Simulation summary

r²SCAN predicts that AgV4S8 (C2/m, no. 12) has a maximum spin moment within an atomic sphere of 1.29 Bohr magnetons.
r²SCAN+rVV10 gives KBeInI4 (P21/m) a minimum beryllium–iodine bond distance d_min of 2.40 angstrom, a minimum potassium–iodine bond distance d_min of 3.42 angstrom and a minimum indium–iodine bond distance d_min of 3.47 angstrom.